First-principles data

We ran r2SCAN on r2SCAN+rVV10 geometries on a C atom (in C11H24N3Zr; bonded to 3 H and N; C-N 1.47 Å; one of 4 alike) of reacted ZrCp(NMe2)3 (turned into C11H24N3Zr (with H from the slab, on O)) on amorphous SiO2 with 4.1 OH per nm² (coverage 0.69 per nm²) (remark: one small patch, and a learned potential made the glass; the surface is metastable, as it has a lower form; other products may be lower) and found that its Bader charge on C in the ground state is 0.39 e, its Q_Bader of C (final state, incl. core-hole charge) is -0.77 e, its ΔN_Bader of the adsorbate (core-hole state minus ground state, overestimates charge transfer) is 0.03 and its highest minus lowest initial-state C 1s core-level shift (CLS) among like atoms is 0.26 eV.
When a C atom (in C9H17HfN2; bonded to 3 H and N; one of 4 alike) of the adsorbed product of the step HfCp(NMe2)3 → Hf(C5H5)(NMe2)2* + NMe2* on p(2×2) asymmetric-dimer reconstruction of clean Si(100) (areal coverage of 0.85 per square nanometer) is calculated with r2SCAN on r2SCAN+rVV10 geometries (remark: the product may have lower forms), the Bader charge on C in the ground state is 0.30 e, the Q_Bader of C (final state, incl. core-hole charge) is -0.80 e, the ΔN_Bader of the adsorbate (core-hole state minus ground state, overestimates charge transfer) is 0.19 and the highest minus lowest initial-state C 1s core-level shift (CLS) among like atoms is 0.29 eV.